DFT (LDA) run on stannite Cu₂HgSnSe₄ in #121, Fe_Sn defect, substitution level 1/4 (remark: doubtful: the moment doesn't fit the electron count, so bands are partly filled on this k-mesh) finished: total magnetization of the cell = 3.685 Bohr magnetons, maximum local spin moment = 3.024 Bohr magnetons
HISS run on ordered In₀.₂₅Ga₀.₇₅Se, V_Se (q = 0) defect (site 2 of 4) in a sheet, 32-atom supercell (remark: doubtful) finished: CBM depth below vacuum = 4.57 eV
DFT-r2SCAN run on La8Ir3Te4Se in R-3m, neutral La interstitial, 32-atom cell finished: maximum host-atom displacement Δr_max = 0.392 Å
WC run on Ba₃Lu₂O₆ (barium lutetium oxide) in #139, (101) facet, film 12.6 angstroms in thickness finished: valence band maximum below the vacuum level = 3.74 eV
r2SCAN+rVV10 run on Heusler TaNi₂Ga(110) surface, film 6.3 angstroms in thickness finished: calculated VBM–CBM gap = 0.00 eV
DFT-HSE06 run on Ba3Ca in C2/m finished: mean density of states in a window of roughly ±0.4 eV centred on EF = 1.377 states/eV per atom
DFT-PBEsol run on Pb3Sn3Se2Te4 in C2/m, In substituting for Sn (site 2 of 2), 11.1% In finished: calculated HOMO-LUMO gap = 0.000 eV
HISS run on CaAuAs (calcium gold arsenide) in #186, (112̄0) facet, film 6.6 angstroms in thickness finished: calculated VBM–CBM gap = 2.07 eV
HISS run on Si₇C(100) surface in #121, film 12.9 angstroms in thickness (remark: doubtful: it includes the strain energy of another functional's geometry) finished: specific surface energy = 2.09 J/m^2
DFT-r2SCAN run on Hf8Si in I4/mmm finished: formation energy from the elements = -0.09 eV/atom
DFT-r2SCAN run on PtGeTe(001) surface in #198, film 9.4 angstroms in thickness finished: CBM depth below vacuum = 4.72 eV
B3LYP run on Ba₃In₂WO₉ (barium indium tungsten oxide) in #164 finished: calculated max. energy gap near EF = 4.195 eV, calculated HOMO-LUMO gap = 4.195 eV
DFT-PBEsol run on YCu7O12 in Im-3, neutral O vacancy, 40-atom cell, from the pure elements finished: defect formation enthalpy ΔHf = 1.12 eV
vdW-DF3-opt1 run on intermetallic Au₂Ag₃ in #139 finished: mean density of states in a window of roughly ±0.4 eV centred on EF = 0.250 states/eV per atom
DFT-r2SCAN run on ordered Hf₀.₅Ti₀.₅O₂ in #125 finished: atomic volume = 10.3 Å^3/atom
r2SCAN+SOC run on ZnSiSbAs in #24 finished: atomic volume = 24.4 Å^3/atom
optB88-vdW run on intermetallic WNi₄ in #87, Mo_W defect, dopant: Mo, 25% finished: mean density of states in a window of roughly ±0.4 eV centred on EF = 1.009 states/eV per atom
DFT-r2SCAN run on CaWO4 in P2/c, (010) surface, 17.3 Å film finished: valence band maximum below the vacuum level = 7.61 eV
DFT-HSE06 run on antifluorite dilithium oxide(110) surface, film 4.9 angstroms in thickness finished: calculated Eg (direct) = 4.541 eV
DFT-PBEsol run on GdCuO₂ (gadolinium copper oxide) in #166 finished: average electron effective mass = 2.18 m_0
DFT-r2SCAN run on Ga₈P₃As₂Sb₃ in #156 finished: cell parameter a = 4.064 Å, lattice constant c = 26.84 Å
DFT-PBEsol run on Zr₃PtNiAuZn₃ in #143, Au_Zr (q = 0) defect, 27-atom supercell finished: mean density of states in a window of roughly ±0.4 eV centred on EF = 0.597 states/eV per atom
DFT-r2SCAN run on Ti₄C₂SbP in #187, V_P (q = 0) defect, 32-atom supercell finished: average outward breathing displacement of the defect's nearest neighbours = 0.034 Å, maximum host-atom displacement Δr_max = 0.039 Å
DFT (LDA) run on intermetallic SrScSn(100) surface in #129, film 7.2 angstroms in thickness finished: E_vac − EF = 3.35 eV